According to r²SCAN, tetragonal Ti$_3$MoRh intermetallic (I4mm) has a mass that the first step takes up as H2 of 0.38 %.

At the r²SCAN level, Sc2Ni2Sn (Cmmm) shows a mass that the first step takes up as H2 of 0.41 %.

According to r²SCAN, tetragonal Zr$_4$Ir intermetallic (P$\bar{4}$2$_1$c) has a mass that the first step takes up as H2 of 0.36 %.

At the r²SCAN level, cubic yttrium silicide (Y$_4$Si$_3$) (I$\bar{4}$3d) shows a mass that the first step takes up as H2 of 0.46 %.

According to r²SCAN, Sc5As4Te (R-3m) has a mass that the first step takes up as H2 of 0.15 %.